First-principles data

A Ga atom (bonded to 4 Mo of the surface) of reacted GaCl3 (split into Ga (on Mo) and 3 × Cl (on Mo)) on bare Mo(110) (coverage 0.89 per nm²) was studied in r²SCAN+rVV10 (remark: other products may be lower), where its shortest bond length Ga-Mo (to the surface) equals 2.50 Å, its longest bond length Ga-Mo (to the surface) equals 2.98 Å and its height above the adsorbate-free surface's top heavy atom equals 2.0 Å.